Computed values

With HSE06 ΔSCF on r2SCAN geometries, we obtain for a Ga atom (neighbours O at 1.91, 1.91, 1.92, 1.95 and 2.01 Å; nearest metal In at 3.08 Å) in amorphous In-Ga-Zn-O (In:Ga:Zn = 3:2:1) (quenched structure 5, no defects) (remark: not checked against measurements; a learned potential made the glass) a Ga 2p XPS binding energy shift vs. the mean over Ga atoms in the defect-free film of 0.10 eV.
Calculations on the reaction MoF5* + SiH3* → MoF4* + SiH3F* on Si-terminated Mo5Si3(110) with r2SCAN+rVV10//rev-vdW-DF2 (remark: this method puts whole depositions too far uphill) yield a ΔrE for separately adsorbed species of 0.01 eV.